Computed values

formula, space group, functional, remark, formation energy referenced to the P6/mmm phases of ThAu2 and ThCo2 [meV atom⁻¹]
Th2CoAu3, P-6m2, DFT-PBEsol, doubtful: the cell and its end members may not have kept one structure, 151.8